Q: What does LDA give for perovskite-phase BaTiO₃ with Sr occupying 6 of the Ba sites and Hf occupying 6 of the Ti sites in 8 formula units (monoclinic Cc, single special quasirandom structure at zero stress, pseudocubic axes a ≤ b ≤ c) (remark: not checked against measurements)?
A: The lattice parameter along the a axis is 4.015 Å, the lattice parameter b is 4.015 Å, the c is 4.025 Å, the V/f.u. is 64.87 Å³ and the greatest deviation of any interaxial angle from 90° is 0.1 °.

Task: estimate the LDA result for zinc blende GaN with Cr on 16.7% of the cation sites (stress-free, one quasi-random Ga40Cr8N48 cell) (remark: not checked against measurements).
Answer: cell parameter a 4.451 Å

Q: What does LDA give for polar orthorhombic (Pca21) Hf0.5Zr0.5O2 with Ge on 6.25% of the cation sites and Ce on 6.25% of the cation sites (stress-free, one quasi-random Hf14Zr14Ge2Ce2O64 cell) (remark: not checked against measurements)?
A: The cell parameter a is 5.223 Å, the lattice constant b is 5.013 Å and the lattice parameter c is 5.028 Å.

Q: What does r2SCAN give for wurtzite Zn0.67Mg0.33O with Ge on 4.17% of the cation sites and compensating vacancies on 4.17% of the cation sites (stress-free, one quasi-random Zn28Mg16Ge2O48 cell) (remark: not checked against measurements)?
A: The cell parameter a is 3.255 Å and the lattice parameter c is 5.147 Å.

Task: estimate the LDA result for perovskite BaTiO₃ with 1 Mg and 1 W both substituting for Ti per 8 formula units (most favorable arrangement found, cell and ions relaxed, space group Cm (No. 8), referred to pseudo-cubic axes a ≤ b ≤ c) (remark: not checked against measurements).
Answer: lattice parameter along the a axis 3.959 Å, lattice parameter b 3.959 Å, c 3.972 Å, V/f.u. 62.27 Å³ and average cation–anion–cation bond angle between linked octahedra 175.9 °

Q: What does LDA give for Be/Sn co-doped zinc-blende GaN (25% Be and 25% Sn, as fractions of cation sites) (zero external stress, random alloy modelled by one Ga₂₄Be₁₂Sn₁₂N₄₈ SQS) (remark: not checked against measurements)?
A: The cell parameter a is 4.442 Å.

Task: estimate the PBEsol result for rock salt AlN with Be on 25% of the cation sites and Ti on 25% of the cation sites (stress-free, one quasi-random Al24Be12Ti12N48 cell) (remark: not checked against measurements).
Answer: cell parameter a 4.071 Å

Task: estimate the r2SCAN result for rs-AlN with 8.33 cation% Zn and 8.33 cation% Ge (zero external stress, random alloy modelled by one Al₄₀Zn₄Ge₄N₄₈ SQS) (remark: not checked against measurements).
Answer: cell parameter a 4.075 Å

Task: estimate the r²SCAN+rVV10 result for rock salt GaN with Zn on 4.17% of the cation sites and Ge on 4.17% of the cation sites (stress-free, one quasi-random Ga44Zn2Ge2N48 cell) (remark: not checked against measurements).
Answer: cell parameter a 4.213 Å

Task: estimate the r2SCAN result for rock-salt ZnO with 12.5% Ga substitution and 6.25% compensating cation vacancies (both per cation site) (zero external stress, random alloy modelled by one Zn₃₉Ga₆O₄₈ SQS).
Answer: cell parameter a 4.252 Å

Task: estimate the r²SCAN+rVV10 result for rutile TiO₂ codoped with 1 Er_Ti and 1 F_O per 16 f.u. (lowest in energy of the arrangements tried, relaxed to σij = 0, Cm space group, indexed on the ideal rutile cell with a ≤ b) (remark: not checked against measurements; the rutile cell can't hold a distortion that may lower it).
Answer: lattice parameter along the a axis 4.614 Å, lattice parameter b 4.614 Å, c 2.984 Å, V/f.u. 31.76 Å³ and greatest deviation of any interaxial angle from 90° 0.2 °

Q: What does PBEsol give for layered hexagonal (held flat) AlN with B on 8.33% of the cation sites and Gd on 8.33% of the cation sites (stress-free, one quasi-random Al40B4Gd4N48 cell) (remark: not checked against measurements)?
A: The cell parameter a is 3.324 Å and the lattice parameter c is 4.299 Å.

Task: estimate the r²SCAN+rVV10 result for Ga-La co-doped h-BN-like AlN (16.7% Ga, 16.7% La of cation sites), constrained to be planar (zero external stress, random alloy modelled by one Al₃₂Ga₈La₈N₄₈ SQS) (remark: not checked against measurements).
Answer: cell parameter a 3.452 Å and lattice parameter c 4.544 Å